{"compound": "Ca4PdO6", "space_group": "R-3c", "system": "magnesium replacing calcium (6-fold site), 1 in 16", "method": "evGW@r2SCAN", "calculated largest energy gap near the Fermi level [eV]": 4.651, "calculated E_LUMO − E_HOMO [eV]": 4.651}
{"compound": "MgGeSn2O6", "space_group": "R3", "system": "Pb substituting for Sn (site 2 of 2), 1 in 8", "method": "HSE06", "remark": "doubtful: it includes the strain energy of another functional's geometry", "energy of substitution [eV]": 2.76}